Measurements on InN (P63mc) find an electron affinity of 5.7 eV. According to r2SCAN, a (10-10)-oriented surface of wurtzite indium(III) nitride (thickness t = 9.3 Å) has an electron affinity χ of 4.7 eV.
At the PBE level, In2GaTe3 in P-3m1 shows a DOS within ~0.4 eV of E_F of 0.410 states/eV per atom.
According to RPBE, a (0 1 0)-oriented surface of sinoite (disilicon dinitride oxide) (thickness t = 5.5 Å) has an electron affinity χ of 3.4 eV.
At the r²SCAN+D3(BJ) level, a freestanding sheet of Bi₂Sb₂SeTe₂S₃ (remark: doubtful) shows an electron affinity χ of 4.9 eV.
At the LDA level, the (110) surface of RhAl3 in P4/mmm (8.1 Å film) shows a DOS within ~0.2 eV of E_F of 0.566 states/eV per atom.
According to SCAN, a (1 1 1)-oriented surface of cubic CaCl₂ (calcium chloride) in Fm-3m (thickness t = 11.5 Å) has an electron affinity χ of 2.0 eV.
At the PBEsol level, a neutral missing antimony atom in tetragonal Th₂SbN₂ in I4/mmm ((001)-oriented, in-plane biaxial strain of -2%, supercell size 25 atoms) shows a DOS within ~0.4 eV of E_F of 0.223 states/eV per atom.
According to PBE, orthorhombic MoRe₂O₉ in Cmmm has an a of 7.396 Å, a lattice parameter b of 12.88 Å and a cell length c of 3.800 Å.
According to HSE03, monoclinic CoFeSi₂ in P2₁ has a maximum spin magnetic moment on a single atom of 0.688 μB.
At the r2SCAN level, hexagonal ordered Hg₀.₅Zn₀.₅Te in P6₃mc shows an a of 4.478 Å and a cell length c of 14.71 Å.
According to LDA, a (11-20)-oriented surface of wurtzite aluminum nitride (thickness t = 9.3 Å) (remark: doubtful: it includes the strain energy of another functional's geometry) has a surface formation energy of 2.5 J/m2.
At the PBE+D3(BJ) level, a freestanding sheet of In₄Al₂Te₃Se₃ (remark: doubtful) shows an electron affinity χ of 3.7 eV.
At the rSCAN level, a (11-20)-oriented surface of rhombohedral ordered Sc₀.₅Al₀.₅N in R3m (thickness t = 8.2 Å) shows an ionization energy of 4.4 eV.
At the revPBE level, the (001) surface of Pd2Au in Cmcm (7.9 Å film) shows a workfunction of 5.0 eV.
At the PBE level, a thin film exposing the (110) face of GaSb (gallium antimonide) (ca. 11 Å thick) shows an a of 4.394 Å, a lattice parameter b of 6.215 Å, an avg. NN distance r_NN of 2.676 Å and a vertical height h between the lowest and highest atoms of 9.297 Å.
According to PBE, a neutral Sc-on-Sr antisite in SrSc2HfGe2 in I4mm (30-atom cell) (remark: doubtful: the average over energy may be far from the value at the Fermi level itself, and can even change the other way) has a DOS within ~0.4 eV of E_F of 1.004 states/eV per atom.
At the PBEsol level, a neutral missing molybdenum atom in trigonal MoP (molybdenum phosphide) in P3m1 (supercell of 36 atoms) shows an average outward displacement of the defect's nearest neighbors of -0.053 Å and a displacement d_max of the most displaced host atom of 0.062 Å.
According to SevenNet-l3i5 (machine-learned potential), a neutral missing carbon atom (next to 2 Nb and 4 Ta) in orthorhombic NbTaCN in Pmm2 (32-site supercell, all Δμ = 0 relative to the elemental phases) has an energy of formation of 1.1 eV.
According to SevenNet-l3i5 (machine-learned potential), neutral bismuth on the selenium site in a sheet of Bi₂Te₂Se (35-site supercell, all Δμ = 0 relative to the elemental phases) has an energy of formation of 1.5 eV.
At the PBEsol level, monoclinic Cu₂Ag₃Cl₅ in C2/m shows a volume of 21 Å^3/atom.
At the PBE+D2 level, substitutional iodine on the sulfur site (next to 6 Mg) in trigonal Mg₂Cd₄S₃Se₃ in P-3m1 (1 in every 9 substituted) shows a DOS within ~0.4 eV of E_F of 0.055 states/eV per atom.
According to vdW-DF-C09, a neutral missing nitrogen atom (next to 2 Si and 1 Ti) in monoclinic TiSiN₂O in Cc (supercell of 30 atoms) has a total magnetic moment per cell of 1 μB and a maximum spin magnetic moment on a single atom of 0.429 μB.
According to r2SCAN, neutral nickel on the iron site in tetragonal Ni₂PdFe in P4/mmm (32-site supercell, all Δμ = 0 relative to the elemental phases) has an energy of formation of 0.6 eV.
According to PBEsol, a (11-20)-oriented surface of rhombohedral B₂NP in R3m (thickness t = 4.3 Å) has a surface formation energy of 1.1 J/m2.